According to PET-OMat-S (machine-learned potential), hexagonal CrNa₆S₄ [No. 186] has a volume per atom of 22.1 A^3/atom.